Within Meep, on r²SCAN, Ir1 Ta1 Ti4 (space group C2/m, #12) is found to have a wire-grid extinction ratio at 365 nm of 34.5 dB and a wire-grid transmittance at 365 nm of 65 %.

Within Meep, on r²SCAN, Ti2GaC MAX phase (space group P63/mmc) is found to have a wire-grid extinction ratio at 365 nm of 29.1 dB and a wire-grid transmittance at 365 nm of 65 %.

Within Meep, on r²SCAN, Cu2 Hg1 Tm2 (space group P4/mbm, #127) is found to have a wire-grid extinction ratio at 365 nm of 24.3 dB and a wire-grid transmittance at 365 nm of 65 %.

Within Meep, on r²SCAN+rVV10, Sb1 Sc4 Te3 (space group I4/mmm, #139) is found to have a wire-grid extinction ratio at 365 nm of 19.5 dB and a wire-grid transmittance at 365 nm of 69 %.

LuMn6Ge6 (space group P6/mmm) was studied in Meep, on r²SCAN, where its wire-grid extinction ratio at 365 nm equals 34.9 dB and its wire-grid transmittance at 365 nm equals 64 %.

Within Meep, on r²SCAN with the gap of HSE06, Gd1 Se2 Tl1 (space group R$\bar{3}$m, #166) is found to have a wire-grid extinction ratio at 365 nm of 10.9 dB and a wire-grid transmittance at 365 nm of 79 %.

Within Meep, on r²SCAN, N4 Y3 Zr1 (space group Cmmm, #65) is found to have a wire-grid extinction ratio at 365 nm of 13.0 dB and a wire-grid transmittance at 365 nm of 73 %.

Co3 In1 N1 (space group Pm$\bar{3}$m, #221) was studied in Meep, on r²SCAN, where its wire-grid extinction ratio at 365 nm equals 28.7 dB and its wire-grid transmittance at 365 nm equals 65 %.

Within Meep, on r²SCAN, Ca1 Ge2 Ru2 (space group I4/mmm, #139) is found to have a wire-grid extinction ratio at 365 nm of 24.4 dB and a wire-grid transmittance at 365 nm of 65 %.

Within Meep, on r²SCAN, C3 Nb1 Ta2 (space group Immm, #71) is found to have a wire-grid extinction ratio at 365 nm of 19.0 dB and a wire-grid transmittance at 365 nm of 70 %.

Within Meep, on r²SCAN, N1 Sn1 Ti2 (space group P6$_3$/mmc, #194) is found to have a wire-grid extinction ratio at 365 nm of 29.7 dB and a wire-grid transmittance at 365 nm of 65 %.

Within Meep, on r²SCAN, Er5 Pt2 Tl4 (space group Pbam, #55) is found to have a wire-grid extinction ratio at 365 nm of 25.1 dB and a wire-grid transmittance at 365 nm of 66 %.

Al4 C4 Hf1 (space group P$\bar{3}$m1, #164) was studied in Meep, on r²SCAN, where its wire-grid extinction ratio at 365 nm equals 6.7 dB and its wire-grid transmittance at 365 nm equals 84 %.

Ga9 Ru3 Zr2 (space group Cmcm, #63) was studied in Meep, on r²SCAN, where its wire-grid extinction ratio at 365 nm equals 36.1 dB and its wire-grid transmittance at 365 nm equals 64 %.

Within Meep, on r²SCAN+rVV10, Ba1 Cu4 S4 (space group P$\bar{3}$m1, #164) is found to have a wire-grid extinction ratio at 365 nm of 13.5 dB and a wire-grid transmittance at 365 nm of 73 %.

Within Meep, on r²SCAN, Pd5AlSb (space group Pnma) is found to have a wire-grid extinction ratio at 365 nm of 21.8 dB and a wire-grid transmittance at 365 nm of 65 %.

Within Meep, on r²SCAN, Hf2 Te3 (space group R$\bar{3}$, #148) is found to have a wire-grid extinction ratio at 365 nm of 21.4 dB and a wire-grid transmittance at 365 nm of 68 %.

Within Meep, on r²SCAN, Ag1 Cu6 Ga6 (space group Immm, #71) is found to have a wire-grid extinction ratio at 365 nm of 26.2 dB and a wire-grid transmittance at 365 nm of 72 %.

Within Meep, on r²SCAN+U with the gap of HSE06, Cu2 O7 Ta2 (space group C2/c, #15) is found to have a wire-grid extinction ratio at 365 nm of 0.0 dB and a wire-grid transmittance at 365 nm of 96 %.

Within Meep, on r²SCAN with the gap of HSE06, Gd3ONSe2 (space group C2/m) is found to have a wire-grid extinction ratio at 365 nm of 3.8 dB and a wire-grid transmittance at 365 nm of 90 %.

half-Heusler MgPdSb (gap: HSE06, wavelength: 365, period: 100, width: 30, height: 200) was studied in Meep, on r²SCAN, where its wire-grid extinction ratio at 365 nm equals 51.3 dB and its wire-grid transmittance at 365 nm equals 55 %.

Fe2Co3Ga (space group P-3m1) was studied in Meep, on r²SCAN, where its wire-grid extinction ratio at 365 nm equals 31.3 dB and its wire-grid transmittance at 365 nm equals 68 %.

Te6 Zr5 (space group P$\bar{3}$m1, #164) was studied in Meep, on r²SCAN, where its wire-grid extinction ratio at 365 nm equals 18.4 dB and its wire-grid transmittance at 365 nm equals 68 %.

Within Meep, on r²SCAN, C5 Nb4 Ta1 (space group I4/m, #87) is found to have a wire-grid extinction ratio at 365 nm of 26.4 dB and a wire-grid transmittance at 365 nm of 66 %.

In2 Sn1 Te1 (space group I$\bar{4}$2d, #122) was studied in Meep, on r²SCAN+rVV10 with the gap of HSE06, where its wire-grid extinction ratio at 365 nm equals 31.3 dB and its wire-grid transmittance at 365 nm equals 65 %.

rock-salt titanium nitride was studied in Meep, on r²SCAN, where its wire-grid extinction ratio at 365 nm equals 10.8 dB and its wire-grid transmittance at 365 nm equals 71 %.